GGA-PBEsol gives the (100) surface of VMo (P4/nmm) (12.2 Å film) a work function of 4.04 eV.